Simulation summary

When polar orthorhombic (Pca21) Hf0.5Zr0.5O2 with Yb on 6.25% of the cation sites and compensating vacancies on 1.56% of the O sites (stress-free, one quasi-random Hf15Zr15Yb2O63 cell) is calculated with r2SCAN (remark: not checked against measurements), the isotropic aggregate bulk modulus, (K_V + K_R)/2 is 210 GPa and the Hill shear modulus, G_H is 104 GPa.
When oxygen-deficient, aluminum-doped HfO2 in the polar Pca21 structure (compensating vacancies on 3.12% of O sites, dopants on 12.5% of cation sites and filling adjacent cation layers one by one along the c axis) (Hf28Al4O62 supercell, zero stress) is calculated with r2SCAN (remark: not checked against measurements; uncertain, as one strain is very soft), the isotropic aggregate bulk modulus, (K_V + K_R)/2 is 174 GPa and the Hill shear modulus, G_H is 77 GPa.
We ran r²SCAN+rVV10 on polar orthorhombic (Pca21) HfO2 with La on 6.25% of the cation sites and Ta on 6.25% of the cation sites (stress-free, one quasi-random Hf28La2Ta2O64 cell) (remark: not checked against measurements) and found that its isotropic aggregate bulk modulus, (K_V + K_R)/2 is 216 GPa and its Hill shear modulus, G_H is 111 GPa.
When La+Nb co-substituted Hf0.5Zr0.5O2 with the tetragonal P42/nmc structure (cation-site fractions: 12.5% La, 12.5% Nb) (zero stress, one Hf12Zr12La4Nb4O64 special quasirandom structure (SQS)) is calculated with r²SCAN+rVV10 (remark: not checked against measurements; the tetragonal cell is distorted, and is tetragonal only on average), the isotropic aggregate bulk modulus, (K_V + K_R)/2 is 189 GPa and the Hill shear modulus, G_H is 52 GPa.
When polar orthorhombic (Pca21) ZrO2 with Sr on 6.25% of the cation sites and compensating vacancies on 3.12% of the O sites, with the dopants filling adjacent cation planes in turn, normal to the polar phase's b axis (stress-free, Zr30Sr2O62 cell) is calculated with HSE06 (remark: not checked against measurements), the isotropic aggregate bulk modulus, (K_V + K_R)/2 is 179 GPa and the Hill shear modulus, G_H is 89 GPa.
We ran LDA on polar orthorhombic (Pca21) Hf0.5Zr0.5O2 with Y on 6.25% of the cation sites, Gd on 6.25% of the cation sites and compensating vacancies on 3.12% of the O sites (stress-free, one quasi-random Hf14Zr14Y2Gd2O62 cell) (remark: not checked against measurements) and found that its isotropic aggregate bulk modulus, (K_V + K_R)/2 is 221 GPa and its Hill shear modulus, G_H is 90 GPa.
We ran PBEsol on polar orthorhombic (Pca21) Hf0.5Zr0.5O2 with Y on 6.25% of the cation sites and F on 3.12% of the anion sites (zero stress, one Hf15Zr15Y2O62F2 special quasirandom structure (SQS)) (remark: not checked against measurements) and found that its isotropic aggregate bulk modulus, (K_V + K_R)/2 is 209 GPa and its Hill shear modulus, G_H is 104 GPa.
We ran r²SCAN+rVV10 on ytterbium-doped tetragonal ZrO2 (space group P42/nmc) with Yb on 6.25% of its cation sites and compensating vacancies on 1.56% of its O sites (zero stress, one Zr30Yb2O63 special quasirandom structure (SQS)) (remark: not checked against measurements) and found that its isotropic aggregate bulk modulus, (K_V + K_R)/2 is 195 GPa and its Hill shear modulus, G_H is 79 GPa.
We ran LDA on polar orthorhombic (Pca21) ZrO2 with Ba on 9.38% of the cation sites and compensating vacancies on 4.69% of the O sites (zero stress, one Zr29Ba3O61 special quasirandom structure (SQS)) (remark: not checked against measurements; the polar phase is strongly distorted) and found that its isotropic aggregate bulk modulus, (K_V + K_R)/2 is 175 GPa and its Hill shear modulus, G_H is 68 GPa.
We ran PBEsol on polar orthorhombic (space group No. 29) HfO2 with Si on 6.25% of cation sites and uncompensated V_O on 1.56% of the O sublattice (zero stress, one Hf30Si2O63 special quasirandom structure (SQS)) (remark: not checked against measurements) and found that its isotropic aggregate bulk modulus, (K_V + K_R)/2 is 199 GPa and its Hill shear modulus, G_H is 93 GPa.
When Ti-doped polar orthorhombic ZrO2 (Pca2₁) with Ti on 12.5% of cation sites (zero stress, one Zr28Ti4O64 special quasirandom structure (SQS)) is calculated with PBEsol (remark: not checked against measurements; uncertain, as one strain is very soft), the isotropic aggregate bulk modulus, (K_V + K_R)/2 is 157 GPa and the Hill shear modulus, G_H is 93 GPa.
When polar orthorhombic (Pca21) ZrO2 with Tb on 6.25% of the cation sites and compensating vacancies on 1.56% of the O sites (zero stress, one Zr30Tb2O63 special quasirandom structure (SQS)) is calculated with r2SCAN (remark: not checked against measurements), the isotropic aggregate bulk modulus, (K_V + K_R)/2 is 205 GPa and the Hill shear modulus, G_H is 96 GPa.
We ran HSE06 on polar orthorhombic (Pca21) HfO2 with Y on 12.5% of the cation sites and Nb on 12.5% of the cation sites (stress-free, one quasi-random Hf24Y4Nb4O64 cell) (remark: not checked against measurements) and found that its isotropic aggregate bulk modulus, (K_V + K_R)/2 is 181 GPa and its Hill shear modulus, G_H is 103 GPa.
We ran r²SCAN+rVV10 on P21/c monoclinic HfO2 with 12.5% La and 6.25% Ce cation-site substitution and 3.12% compensating O-site vacancies (zero stress, one Hf26La4Ce2O62 special quasirandom structure (SQS)) (remark: not checked against measurements) and found that its isotropic aggregate bulk modulus, (K_V + K_R)/2 is 165 GPa and its Hill shear modulus, G_H is 81 GPa.
When Gd–Sc co-doped polar o-phase Hf0.5Zr0.5O2 (Pca2_1) with Gd on 6.25% and Sc on 6.25% of cation sites, compensated by vacancies on 3.12% of O sites (zero stress, one Hf14Zr14Gd2Sc2O62 special quasirandom structure (SQS)) is calculated with LDA (remark: not checked against measurements; the polar phase is strongly distorted), the isotropic aggregate bulk modulus, (K_V + K_R)/2 is 205 GPa and the Hill shear modulus, G_H is 87 GPa.
We ran r²SCAN+rVV10 on ZrO2:(Ge,Ti) in the polar Pca2₁ phase, on 3.12% and 3.12% of cation sites respectively (zero stress, one Zr30GeTiO64 special quasirandom structure (SQS)) (remark: not checked against measurements) and found that its isotropic aggregate bulk modulus, (K_V + K_R)/2 is 183 GPa and its Hill shear modulus, G_H is 98 GPa.
We ran r2SCAN on HfO2:(Al,Nb) in the polar Pca2₁ phase, on 3.12% and 3.12% of cation sites respectively (zero stress, one Hf30AlNbO64 special quasirandom structure (SQS)) (remark: not checked against measurements) and found that its isotropic aggregate bulk modulus, (K_V + K_R)/2 is 208 GPa and its Hill shear modulus, G_H is 112 GPa.
We ran r²SCAN+rVV10 on oxygen-deficient monoclinic ZrO2 (P21/c) with Al at a cation fraction of 12.5%, compensating vacancies at 3.12% of the oxygen positions and plane-by-plane dopant filling of contiguous cation planes normal to the polar cell's b axis (Zr28Al4O62 supercell, zero stress) (remark: not checked against measurements; the monoclinic phase is strongly distorted) and found that its isotropic aggregate bulk modulus, (K_V + K_R)/2 is 177 GPa and its Hill shear modulus, G_H is 82 GPa.
We ran PBEsol on HfO2:(La,Nb) in the polar Pca2₁ phase, on 6.25% and 6.25% of cation sites respectively (zero stress, one Hf28La2Nb2O64 special quasirandom structure (SQS)) (remark: not checked against measurements) and found that its isotropic aggregate bulk modulus, (K_V + K_R)/2 is 206 GPa and its Hill shear modulus, G_H is 103 GPa.
When polar orthorhombic (Pca21) ZrO2 with Sc on 18.8% of the cation sites and compensating vacancies on 4.69% of the O sites (zero stress, one Zr26Sc6O61 special quasirandom structure (SQS)) is calculated with r²SCAN+rVV10 (remark: not checked against measurements; a more distorted form of the stress-free polar phase is lower), the isotropic aggregate bulk modulus, (K_V + K_R)/2 is 194 GPa and the Hill shear modulus, G_H is 75 GPa.
When polar orthorhombic (Pca21) ZrO2 with Zn on 6.25% of the cation sites and compensating vacancies on 3.12% of the O sites (stress-free, one quasi-random Zr30Zn2O62 cell) is calculated with PBEsol (remark: not checked against measurements), the isotropic aggregate bulk modulus, (K_V + K_R)/2 is 192 GPa and the Hill shear modulus, G_H is 84 GPa.
We ran PBEsol on polar orthorhombic (Pca21) HfO2 with Gd on 12.5% of the cation sites and compensating vacancies on 3.12% of the O sites (stress-free, one quasi-random Hf28Gd4O62 cell) (remark: not checked against measurements) and found that its isotropic aggregate bulk modulus, (K_V + K_R)/2 is 200 GPa and its Hill shear modulus, G_H is 85 GPa.
When polar orthorhombic (Pca21) Hf0.5Zr0.5O2 with La on 6.25% of the cation sites and F on 3.12% of the anion sites (zero stress, one Hf15Zr15La2O62F2 special quasirandom structure (SQS)) is calculated with PBEsol (remark: not checked against measurements), the isotropic aggregate bulk modulus, (K_V + K_R)/2 is 203 GPa and the Hill shear modulus, G_H is 97 GPa.
When Al–Ce co-doped polar o-phase Hf0.5Zr0.5O2 (Pca2_1) with Al on 6.25% and Ce on 3.12% of cation sites, compensated by vacancies on 1.56% of O sites (zero stress, one Zr15Hf14Al2CeO63 special quasirandom structure (SQS)) is calculated with r²SCAN+rVV10 (remark: not checked against measurements), the isotropic aggregate bulk modulus, (K_V + K_R)/2 is 204 GPa and the Hill shear modulus, G_H is 99 GPa.